First-principles data

| Compound | Space group | System | Functional | Remark | Result |
|---|---|---|---|---|---|
| H₂S + O channel of gas-phase S(O)H₂ dissociation | - | - | CCSD(T)//ωB97X-D3(BJ) | not checked against measurements | bond strength (BDE, 0 K) 2.67 eV |
| hydrogen-passivated silicon (111) surface | - | reaction GaCl3(g) + H* → GaCl2* + HCl(g) (exchange with a surface group; the two bonds swap partners) at a surface Si atom, lateral cell area of 1.15 nm² | transition-state theory on rev-vdW-DF2//r²SCAN+rVV10 | not checked against measurements | log10 of the reaction rate per free site in s⁻¹ from the gas at 1 Torr and 400 °C -3.3; log10 of the reaction rate per free site in s⁻¹ from the gas at 1 Torr and 600 °C -2.0; log10 of the reaction rate per free site in s⁻¹ from the gas at 1 Torr and 800 °C -1.1; log10 of the reaction rate per free site in s⁻¹ from the gas at 1 Torr and 1000 °C -0.4; log k (base 10, s⁻¹) referenced to the adsorbed state, T = 400 °C 3.9; log k (base 10, s⁻¹) referenced to the adsorbed state, T = 600 °C 6.0 |
| hydroxylated m-HfO₂(1̄11) (2.3 terminal OH and 2.3 μ-OH per nm²) | - | band of the O-H stretch of hydrogen-bonded OH bonded to two Hf (the lower in wavenumber of 2 such; one mode per cell) at the reacting site after the step O-H* + WF6 → O-WF5* + HF, A_cell = 1.3 nm² | rev-vdW-DF2 | such values missed their lab check in r2SCAN+rVV10; the product may have lower forms | vibrational frequency in the harmonic approximation 3183 cm⁻¹ |
| α-SnO | #129 | W interstitial | HSE06 | a lower state may be missing; this method missed its lab check | max. stable charge state q 1 e; lowest thermodynamically stable charge state 0.00 e |
| SiO₂ glass of ordinary density modelled by the bond-switching method | - | one Ar atom, in the ring of 12 Si and 12 O forming one cell's limiting constriction, whose centre lies 2.53 Å from the nearest atom of the undistorted network, shortest contact 2.74 Å for Ar···O | r²SCAN+rVV10 | this method missed its lab check on average over such films; the glass is a bond-switching model | gas permeation barrier, taken as the maximum insertion energy along the easiest path through the glass with respect to the free gas 0.36 eV; migration energy Em (deepest site to the peak of the lowest-barrier path across the glass) 0.62 eV; ZPVE contribution to the permeation energy barrier 0.02 eV |
| β-Si₃N₄ | #176 | pair made of Si-site Ge and Si-site P, charge -1, atom: P with 3 N at 1.73 to 1.77 Å, part of the defect | r²SCAN ΔSCF | such values missed their lab check, which had only other elements | P 2p binding energy minus that of phosphorus substituting for silicon in charge state +1 -3.45 eV; P 2p initial-state CLS vs. P_Si (q = +1) -3.37 eV; final-state contribution to the P 2p core-level shift relative to P on the Si site in charge state +1 -0.08 eV |
| amorphous oxide with a metal composition of In:Ga:Zn = 1:1:2 | - | In atom (neighbours O at 2.06, 2.10, 2.11, 2.17 and 2.17 Å; nearest metal Zn at 3.07 Å; 4.1 Å from the defect) at an O vacancy (charge +1; the missing O was bonded to 3 In and 1 Zn; nearest metals In at 2.0 Å, Zn at 2.0 Å, In at 2.4 Å, In at 2.8 Å and Zn at 3.7 Å) | r²SCAN | not checked against measurements; a learned potential made the glass; this method's Ga and In couplings were 30 to 70% too small in two measured radicals; the isotropic part lacks core polarization; this form is never the stable one in HSE06 | isotropic ¹¹⁵In HFCC 170 MHz; weakest principal hyperfine coupling to the indium-115 nucleus 166 MHz; intermediate-magnitude principal value of the ¹¹⁵In hyperfine tensor 167 MHz; strongest principal hyperfine coupling to the indium-115 nucleus 177 MHz |
| W(110) surface alloy with 25 at.% Si in the outermost layer | - | - | RPBE | the added element's arrangement is assumed | work function Φ 4.5 eV |
| monoclinic (P21/c) HfO2 with Ni on 3.12% of the cation sites and compensating vacancies on 1.56% of the O sites | - | stress-free, one quasi-random Hf31NiO63 cell | HSE06 on r²SCAN+rVV10 geometries | not checked against measurements | energy of the highest filled state with respect to the polar Pca2_1 phase's, with the anions as the alignment reference -0.14 eV; ΔEC relative to the polar Pca21 phase (aligned at the anions) -0.08 eV |
| Pca2_1 ZrO₂ (011) slab in vacuum (8 cation layers) | - | polarization along c, 2 F⁻ adsorbed on the positive surface and 2 O replaced by F on the negative surface per 38 Å² cell | HSE06 on r²SCAN+rVV10 geometries | not checked against measurements; it may have no barrier to the lower form; only metastable | electron potential energy in vacuum outside the positive polar surface minus that outside the negative one 0.36 eV |
| c-BN | - | B self-interstitial, charge +2, spin 1/2, about C3v symmetry, nucleus: N with 4 B at 1.50 to 1.59 Å, 2.49 Å from the atom with the most spin, mean of 3 alike | HSE06 | this charge is never the stable one | isotropic hyperfine parameter A_iso of ¹⁴N 9.47 MHz; ¹⁴N anisotropic hyperfine constant b (A∥ = a + 2b) 1.34 MHz; ¹⁴N quadrupole coupling constant e²qQ/h 0.46 MHz; quadrupole asymmetry parameter 0.33; net spin within the atom's Voronoi cell 0.024 electrons; integrated s spin density inside the atomic PAW sphere 0.003 electrons |
| reaction Al(N(CH3)2)2(iPr-amd)* → Al(N(CH3)2)2* + iPr-amd* on Al/Ni-terminated NiAl(110) | - | iPr-amd: N,N'-diisopropylacetamidinate | RPBE//rev-vdW-DF2 | the barrier may be too low, as DFT didn't follow the whole path; the reactant is unbound in this method, so this means little | transition-state energy relative to the adsorbed reactant 1.07 eV |
| N vacancy close to the SiO₂/GaN interface for the two polar orientations of GaN | - | 1.3 Å into the GaN from interface 1 (Ga-face (0001) GaN against SiO₂), site bonded to 4 Ga | HSE06 | one site in one model; the defect moves or rebonds away from this site; includes a wider rearrangement of the stack; this method missed its lab check; includes rebonding | ET,vert(0→+1) − EV(GaN) 1.23 eV; lattice relaxation energy following the vertical 0 → +1 transition 1.56 eV; mass-weighted structural difference between the equilibrium geometries in charge states +1 and 0 13.8 amu^½ Å |
| zincblende BP | #216 | B-site Ta, charge q = 0, 2S = 2 | GGA-PBEsol | from a small supercell, whose images affect the defect strongly | tantalum–phosphorus distance for the 4 closest phosphorus neighbors 2.29 Å; k_stretch(Ta–P) for the 4 nearest P atoms 18.4 eV/Å² |
| Rh | Fm-3m | Zr on Rh's site | r²SCAN + defect scattering theory | - | residual resistivity per atomic percent in the dilute limit 2.69 μΩ cm per at.% |
| elementary step AlH(CH₃)₂I(ads) + Cu(ads) → AlH(CH₃)I(ads) + Cu(CH₃)(ads) on θ-CuAl₂(001) with Al termination | - | - | harmonic transition-state theory on r²SCAN+rVV10//rev-vdW-DF2 | the same calculation in rev-vdW-DF2 missed its lab check on barriers; the saddle is only one stage's, and another may be higher; DFT didn't follow the whole path | lg(k_rev/s⁻¹) at 300 °C, site-normalised, unit coverages 5.5 |
| Ge–H oxidation reaction between the germanium model cluster Ge(GeH₃)F₂-H and H₂O₂ in water | - | extra explicit H2O: 3, etchant: 1 mol/L, reaction type: multistep oxidation | B3LYP-D4/C-PCM | this method missed its lab check; ωB97M-V's barriers for Ge and SiGe are far above those from measured etch rates | rise in G at 25 °C evaluated between the same two points as the ωB97M-V barrier 118.5 kJ mol⁻¹ |
| the aqueous cleavage of the Si-N bond of Si(NH2)2F-N(SiH3)2 (a cluster model of silicon nitride) by acid hydrolysis with H3O⁺ | - | 3 further explicit waters, etchant at 1 mol/L, associative path | ωB97M-V/SMD//B3LYP-D4 | this method missed its lab check; in ωB97M-V/SMD it lies below a neighboring minimum, so is no barrier from that side | Gibbs free energy of TS3 (2 H transfers) relative to the separated reactants at 25 °C -0.6 kJ mol⁻¹ |
| anatase TiO₂ supercell of 12 formula units with 1 Ti replaced by Ba and 1 O vacancy | - | lowest-energy config. found, stress σ = 0, s.g. P1, ideal anatase axes a ≤ b | r²SCAN+rVV10 | this method missed its lab check; the anatase cell is partly reconstructed | ω_soft (E ∥ a) 231 cm⁻¹; frequency of the soft mode polarized along b 42 cm⁻¹; soft-mode frequency (E ∥ c) 256 cm⁻¹; fractional soft-mode contribution to ε_ion along a 0.11; proportion of the ionic dielectric response along b arising from the soft phonon 0.17; c-axis soft-mode contribution normalized to the c-axis ionic dielectric constant 0.12 |
| clean (111) surface of copper | - | reaction HBpin → B(pin)* + H* (HBpin = pinacolborane), A = 0.88 nm², P = 10 Pa | transition-state theory on optB88-vdW//r²SCAN+rVV10 | r2SCAN+rVV10 missed its lab check on sticking probabilities | Arrhenius activation energy referenced to the adsorbed state at 250 °C 0.54 eV; decadic logarithm of the rate coefficient in s⁻¹ for reaction out of the adsorbed state at 250 °C 7.9; common logarithm of the rate coefficient for the reverse process (per second) at 250 °C 9.2; log10 γ (γ = reaction probability per collision) at 250 °C -3.6 |
| CH₂CHCHCH₂(a) → CH₂CHCHCH(a) + H(a) on the Mo(110) facet | - | - | RPBE//rev-vdW-DF2 | not checked against measurements | ΔE_rxn (species adsorbed separately) -0.38 eV |
| bare RuAl(110) surface | - | surface Ru atom (bonded to 6 Al and 4 Ru, and to Cl of the adsorbate; 0.1 Å above the adsorbate-free surface's top heavy atom; one of 2 alike) beside reacted SiCl2 (split into ClSi (on Al and Ru) and Cl (on Al and Ru)), adsorption density 1.00 nm⁻² | r²SCAN+rVV10 | other products may be lower | minimum bond distance r_min(Ru–Al) 2.51 Å; maximum bond distance r_max(Ru–Al) 2.66 Å; Ru-Ru bond length (min) 2.93 Å; longest Ru-Ru bond distance 3.03 Å; Ru(surface)-Cl(adsorbate) bond distance 2.48 Å |
| gaseous AlMe(PH3) | - | name: methyl(phosphine)aluminium | ωB97M-V//ωB97X-D3(BJ) | - | ground state multiplicity M 1 |
| V_O near the interface of an amorphous Al₂O₃ layer on bixbyite In₂O₃(001) | - | 3-coordinated site (all Al) in amorphous Al₂O₃, 1.9 Å away from interface 2 | TASK | one site in one model; shallow levels aren't counted; a lower structure may be missing | charge state stable throughout the bixbyite In₂O₃ bandgap 2 e |